When a vacancy–H defect pair (v(Hf)–H(i)) in ZrHfO4 in Pc (an ordered alloy, in its lowest form at each charge) is calculated with r2SCAN meta-GGA (remark: not checked against measurements), the lowest principal elastic dipole moment at charge -1 and E_F = E_v (positive sign: defect expands the lattice) is -2.1 eV, the P_2 (principal elastic dipole components ordered P_1 ≤ P_2 ≤ P_3, positive = expansive), q = -1, E_F = E_VBM is 7.7 eV and the largest principal elastic dipole component, q = -1, Fermi level referenced to and set at the VBM (positive sign for lattice dilation) is 14.2 eV. We ran r2SCAN meta-GGA on C on O's site next to a vacancy of O in HfO2 in Pca21 (in its lowest form at each charge) (remark: not checked against measurements) and found that its lowest principal elastic dipole moment at charge -2 and E_F = E_v (positive sign: defect expands the lattice) is 4.5 eV, its P_2 (principal elastic dipole components ordered P_1 ≤ P_2 ≤ P_3, positive = expansive), q = -2, E_F = E_VBM is 7.2 eV and its largest principal elastic dipole component, q = -2, Fermi level referenced to and set at the VBM (positive sign for lattice dilation) is 13.5 eV. We ran r2SCAN meta-GGA on a P interstitial in GaP (in its lowest form at each charge) (remark: not checked against measurements) and found that its lowest principal elastic dipole moment at charge -1 and E_F = E_v (positive sign: defect expands the lattice) is 8.1 eV, its P_2 (principal elastic dipole components ordered P_1 ≤ P_2 ≤ P_3, positive = expansive), q = -1, E_F = E_VBM is 11.2 eV and its largest principal elastic dipole component, q = -1, Fermi level referenced to and set at the VBM (positive sign for lattice dilation) is 18.2 eV. When a Mg–vacancy defect pair (Mg(Si)–v(N)) in beta-Si3N4 in P63/m (in its lowest form at each charge) is calculated with DD-r2SCAN (remark: not checked against measurements), the lowest principal elastic dipole moment at charge -1 and E_F = E_v (positive sign: defect expands the lattice) is -2.1 eV, the P_2 (principal elastic dipole components ordered P_1 ≤ P_2 ≤ P_3, positive = expansive), q = -1, E_F = E_VBM is 7.0 eV and the largest principal elastic dipole component, q = -1, Fermi level referenced to and set at the VBM (positive sign for lattice dilation) is 12.0 eV. When Fe at an interstitial site in 4H-SiC (in its lowest form at each charge) is calculated with r2SCAN meta-GGA (remark: not checked against measurements), the lowest principal elastic dipole moment at charge +2 and E_F = E_v (positive sign: defect expands the lattice) is -1.1 eV, the P_2 (principal elastic dipole components ordered P_1 ≤ P_2 ≤ P_3, positive = expansive), q = +2, E_F = E_VBM is 12.3 eV and the largest principal elastic dipole component, q = +2, Fermi level referenced to and set at the VBM (positive sign for lattice dilation) is 12.3 eV. When Mg on Si's site in diamond cubic Si in Fd-3m (in its lowest form at each charge) is calculated with HSE06 hybrid DFT, the lowest principal elastic dipole moment at charge -1 and E_F = E_v (positive sign: defect expands the lattice) is 2.2 eV, the P_2 (principal elastic dipole components ordered P_1 ≤ P_2 ≤ P_3, positive = expansive), q = -1, E_F = E_VBM is 9.1 eV and the largest principal elastic dipole component, q = -1, Fermi level referenced to and set at the VBM (positive sign for lattice dilation) is 9.1 eV. We ran r2SCAN meta-GGA on Si on Zr's site next to interstitial H in monoclinic ZrO2 in P21/c (in its lowest form at each charge) (remark: not checked against measurements) and found that its lowest principal elastic dipole moment at charge -1 and E_F = E_v (positive sign: defect expands the lattice) is 5.5 eV, its P_2 (principal elastic dipole components ordered P_1 ≤ P_2 ≤ P_3, positive = expansive), q = -1, E_F = E_VBM is 10.2 eV and its largest principal elastic dipole component, q = -1, Fermi level referenced to and set at the VBM (positive sign for lattice dilation) is 14.0 eV. When a Nb-vacancy complex (Nb(Rh)–v(Rh)) in Rh (in the lowest form on its migration path) is calculated with RPBE (remark: a rival form or path lies close; the same calculation in PBEsol missed its lab check), the minimum principal component of the elastic dipole tensor (positive = expansive) is -4.0 eV, the middle principal value of the elastic dipole tensor P_ij (positive = expands the crystal) is -1.9 eV and the highest principal component of the elastic dipole tensor, P_max (positive for expansion of the host) is -1.8 eV. When a Ga–vacancy defect pair (Ga(Sn)–v(O)) in rutile SnO2 (in its lowest form at each charge) is calculated with HSEsol (remark: not checked against measurements), the lowest principal elastic dipole moment at charge +1 and E_F = E_v (positive sign: defect expands the lattice) is -16.7 eV, the P_2 (principal elastic dipole components ordered P_1 ≤ P_2 ≤ P_3, positive = expansive), q = +1, E_F = E_VBM is -3.5 eV and the largest principal elastic dipole component, q = +1, Fermi level referenced to and set at the VBM (positive sign for lattice dilation) is 5.9 eV. We ran r2SCAN meta-GGA on a Ru-vacancy complex (Ru(W)–v(W)) in W (in the lowest form on its migration path) (remark: the same calculation in PBEsol missed its lab check) and found that its minimum principal component of the elastic dipole tensor (positive = expansive) is -15.6 eV, its middle principal value of the elastic dipole tensor P_ij (positive = expands the crystal) is -15.0 eV and its highest principal component of the elastic dipole tensor, P_max (positive for expansion of the host) is -15.0 eV. When a vacancy of O next to a vacancy of Zn in InGaZnO4 in P2/m (with its cations ordered, in its lowest form at each charge) is calculated with HSEsol (remark: not checked against measurements), the lowest principal elastic dipole moment at charge +2 and E_F = E_v (positive sign: defect expands the lattice) is -4.4 eV, the P_2 (principal elastic dipole components ordered P_1 ≤ P_2 ≤ P_3, positive = expansive), q = +2, E_F = E_VBM is 4.2 eV and the largest principal elastic dipole component, q = +2, Fermi level referenced to and set at the VBM (positive sign for lattice dilation) is 10.1 eV. When Cu at an interstitial site in corundum (Al2O3) (in its lowest form at each charge) is calculated with r2SCAN meta-GGA (remark: the supercell may bias an open shell's anisotropy; not checked against measurements), the lowest principal elastic dipole moment at charge +2 and E_F = E_v (positive sign: defect expands the lattice) is 6.8 eV, the P_2 (principal elastic dipole components ordered P_1 ≤ P_2 ≤ P_3, positive = expansive), q = +2, E_F = E_VBM is 10.7 eV and the largest principal elastic dipole component, q = +2, Fermi level referenced to and set at the VBM (positive sign for lattice dilation) is 38.8 eV. We ran DD-r2SCAN on a N–H defect pair (N(C)–H(i)) in C in Fd-3m (in its lowest form at each charge) and found that its lowest principal elastic dipole moment at charge +1 and E_F = E_v (positive sign: defect expands the lattice) is 2.1 eV, its P_2 (principal elastic dipole components ordered P_1 ≤ P_2 ≤ P_3, positive = expansive), q = +1, E_F = E_VBM is 2.1 eV and its largest principal elastic dipole component, q = +1, Fermi level referenced to and set at the VBM (positive sign for lattice dilation) is 35.4 eV. When H at an interstitial site in Ge (in the lowest form on its migration path) is calculated with DFT (PBEsol) (remark: the same calculation in r2SCAN missed its lab check), the lowest principal elastic dipole moment at charge -1 and E_F = E_v (positive sign: defect expands the lattice) is 1.1 eV, the P_2 (principal elastic dipole components ordered P_1 ≤ P_2 ≤ P_3, positive = expansive), q = -1, E_F = E_VBM is 1.7 eV and the largest principal elastic dipole component, q = -1, Fermi level referenced to and set at the VBM (positive sign for lattice dilation) is 1.7 eV. We ran DFT (PBEsol) on As on Si's site next to a vacancy of Si in MnP-type NiSi in Pnma (in the lowest form on its migration path) (remark: not checked against measurements) and found that its minimum principal component of the elastic dipole tensor (positive = expansive) is -5.0 eV, its middle principal value of the elastic dipole tensor P_ij (positive = expands the crystal) is -3.5 eV and its highest principal component of the elastic dipole tensor, P_max (positive for expansion of the host) is 1.0 eV. We ran DD-r2SCAN on a F–vacancy defect pair (F(O)–v(N)) in Si2N2O in Cmc21 (in its lowest form at each charge) (remark: the supercell may bias an open shell's anisotropy; not checked against measurements) and found that its lowest principal elastic dipole moment at charge -1 and E_F = E_v (positive sign: defect expands the lattice) is -16.8 eV, its P_2 (principal elastic dipole components ordered P_1 ≤ P_2 ≤ P_3, positive = expansive), q = -1, E_F = E_VBM is -1.1 eV and its largest principal elastic dipole component, q = -1, Fermi level referenced to and set at the VBM (positive sign for lattice dilation) is 5.2 eV. When a vacancy–H defect pair (v(S)–H(i)) in zinc blende ZnS (in its lowest form at each charge) is calculated with DD-r2SCAN (remark: the pair may not be bound; not checked against measurements), the lowest principal elastic dipole moment at charge +3 and E_F = E_v (positive sign: defect expands the lattice) is 17.0 eV, the P_2 (principal elastic dipole components ordered P_1 ≤ P_2 ≤ P_3, positive = expansive), q = +3, E_F = E_VBM is 18.6 eV and the largest principal elastic dipole component, q = +3, Fermi level referenced to and set at the VBM (positive sign for lattice dilation) is 19.2 eV. We ran r2SCAN meta-GGA on As on N's site next to a vacancy of N in BN in F-43m (in the lowest form on its migration path) (remark: not checked against measurements) and found that its lowest principal elastic dipole moment at charge +1 and E_F = E_v (positive sign: defect expands the lattice) is 12.6 eV, its P_2 (principal elastic dipole components ordered P_1 ≤ P_2 ≤ P_3, positive = expansive), q = +1, E_F = E_VBM is 35.9 eV and its largest principal elastic dipole component, q = +1, Fermi level referenced to and set at the VBM (positive sign for lattice dilation) is 38.5 eV. When a Ti–H defect pair (Ti(Al)–H(i)) in AlN (in its lowest form at each charge) is calculated with r2SCAN meta-GGA (remark: not checked against measurements), the minimum principal component of the elastic dipole tensor for q = 0 (positive = expansive) is 6.3 eV, the second-largest principal component of the elastic dipole tensor for charge state 0 (positive if the defect expands the lattice) is 7.7 eV and the P_1 in the 0 charge state (elastic dipole principal values ordered P_1 ≥ P_2 ≥ P_3, positive for dilatation of the crystal) is 8.2 eV. When a substitutional Ga dopant in hcp Co is calculated with RPBE (remark: this method missed its lab check), the minimum principal component of the elastic dipole tensor (positive = expansive) is 2.8 eV, the middle principal value of the elastic dipole tensor P_ij (positive = expands the crystal) is 2.8 eV and the highest principal component of the elastic dipole tensor, P_max (positive for expansion of the host) is 3.2 eV. We ran DFT (PBEsol) on a Cu-vacancy complex (Cu(Mo)–v(Mo)) in Mo (in the lowest form on its migration path) (remark: this method missed its lab check) and found that its minimum principal component of the elastic dipole tensor (positive = expansive) is -16.4 eV, its middle principal value of the elastic dipole tensor P_ij (positive = expands the crystal) is -15.2 eV and its highest principal component of the elastic dipole tensor, P_max (positive for expansion of the host) is -15.2 eV. We ran r2SCAN meta-GGA on an oxygen divacancy (v(O)–v(O)) in rhombohedral AlLaO3 in R-3c (in its lowest form at each charge) (remark: rough, as the host's stress is far from linear; the supercell may bias an open shell's anisotropy; not checked against measurements) and found that its lowest principal elastic dipole moment at charge +1 and E_F = E_v (positive sign: defect expands the lattice) is -3.5 eV, its P_2 (principal elastic dipole components ordered P_1 ≤ P_2 ≤ P_3, positive = expansive), q = +1, E_F = E_VBM is -1.0 eV and its largest principal elastic dipole component, q = +1, Fermi level referenced to and set at the VBM (positive sign for lattice dilation) is 0.0 eV. When F on O's site next to a vacancy of In in bixbyite In2O3 in Ia-3 (in its lowest form at each charge) is calculated with r2SCAN meta-GGA (remark: not checked against measurements), the lowest principal elastic dipole moment at charge -2 and E_F = E_v (positive sign: defect expands the lattice) is 3.3 eV, the P_2 (principal elastic dipole components ordered P_1 ≤ P_2 ≤ P_3, positive = expansive), q = -2, E_F = E_VBM is 5.1 eV and the largest principal elastic dipole component, q = -2, Fermi level referenced to and set at the VBM (positive sign for lattice dilation) is 10.1 eV. When a Li–vacancy defect pair (Li(Zn)–v(Zn)) in ZnO (in its lowest form at each charge) is calculated with r2SCAN meta-GGA (remark: the pair may not be bound; not checked against measurements), the lowest principal elastic dipole moment at charge -3 and E_F = E_v (positive sign: defect expands the lattice) is -2.4 eV, the P_2 (principal elastic dipole components ordered P_1 ≤ P_2 ≤ P_3, positive = expansive), q = -3, E_F = E_VBM is -1.1 eV and the largest principal elastic dipole component, q = -3, Fermi level referenced to and set at the VBM (positive sign for lattice dilation) is -0.9 eV. We ran HSE06 hybrid DFT on Cl at an interstitial site in GaN (in the lowest form on its migration path) (remark: a rival form or path lies close; not checked against measurements) and found that its lowest principal elastic dipole moment at charge -1 and E_F = E_v (positive sign: defect expands the lattice) is 17.1 eV, its P_2 (principal elastic dipole components ordered P_1 ≤ P_2 ≤ P_3, positive = expansive), q = -1, E_F = E_VBM is 17.1 eV and its largest principal elastic dipole component, q = -1, Fermi level referenced to and set at the VBM (positive sign for lattice dilation) is 45.2 eV. When interstitial Zn in hexagonal La2O3 in P-3m1 (in the lowest form on its migration path) is calculated with r2SCAN meta-GGA (remark: not checked against measurements), the minimum principal component of the elastic dipole tensor for q = 0 (positive = expansive) is 7.0 eV, the second-largest principal component of the elastic dipole tensor for charge state 0 (positive if the defect expands the lattice) is 11.1 eV and the P_1 in the 0 charge state (elastic dipole principal values ordered P_1 ≥ P_2 ≥ P_3, positive for dilatation of the crystal) is 12.7 eV. When Zn on Y's site in cubic Y2O3 in Ia-3 (in its lowest form at each charge) is calculated with r2SCAN meta-GGA (remark: not checked against measurements), the lowest principal elastic dipole moment at charge -1 and E_F = E_v (positive sign: defect expands the lattice) is -6.7 eV, the P_2 (principal elastic dipole components ordered P_1 ≤ P_2 ≤ P_3, positive = expansive), q = -1, E_F = E_VBM is -6.7 eV and the largest principal elastic dipole component, q = -1, Fermi level referenced to and set at the VBM (positive sign for lattice dilation) is -2.8 eV. When Ti on Ta's site in θ-TaN in P-6m2 is calculated with DFT (PBEsol) (remark: not checked against measurements), the minimum principal component of the elastic dipole tensor (positive = expansive) is -5.6 eV, the middle principal value of the elastic dipole tensor P_ij (positive = expands the crystal) is -3.4 eV and the highest principal component of the elastic dipole tensor, P_max (positive for expansion of the host) is -3.4 eV. We ran r2SCAN meta-GGA on interstitial H in wurtzite BeO in P63mc (in its lowest form at each charge) (remark: not checked against measurements) and found that its lowest principal elastic dipole moment at charge +1 and E_F = E_v (positive sign: defect expands the lattice) is 3.3 eV, its P_2 (principal elastic dipole components ordered P_1 ≤ P_2 ≤ P_3, positive = expansive), q = +1, E_F = E_VBM is 3.3 eV and its largest principal elastic dipole component, q = +1, Fermi level referenced to and set at the VBM (positive sign for lattice dilation) is 13.0 eV. We ran RPBE on a Ni-on-Al substitution in L12 ScAl3 in Pm-3m (remark: not checked against measurements) and found that its minimum principal component of the elastic dipole tensor (positive = expansive) is -4.2 eV, its middle principal value of the elastic dipole tensor P_ij (positive = expands the crystal) is -2.3 eV and its highest principal component of the elastic dipole tensor, P_max (positive for expansion of the host) is -2.3 eV. When O at an interstitial site in InP (in the lowest form on its migration path) is calculated with DFT (PBEsol) (remark: the same calculation in r2SCAN missed its lab check), the minimum principal component of the elastic dipole tensor for q = 0 (positive = expansive) is 2.8 eV, the second-largest principal component of the elastic dipole tensor for charge state 0 (positive if the defect expands the lattice) is 3.1 eV and the P_1 in the 0 charge state (elastic dipole principal values ordered P_1 ≥ P_2 ≥ P_3, positive for dilatation of the crystal) is 10.9 eV. We ran DD-r2SCAN on a Na-on-Ga substitution in β-Ga2O3 (in its lowest form at each charge) (remark: not checked against measurements) and found that its minimum principal component of the elastic dipole tensor for q = 0 (positive = expansive) is 3.3 eV, its second-largest principal component of the elastic dipole tensor for charge state 0 (positive if the defect expands the lattice) is 12.8 eV and its P_1 in the 0 charge state (elastic dipole principal values ordered P_1 ≥ P_2 ≥ P_3, positive for dilatation of the crystal) is 16.4 eV.